tetragonal Si2OSeS2 (P-4n2, no. 118) by r2SCAN meta-GGA -> K_0 16 GPa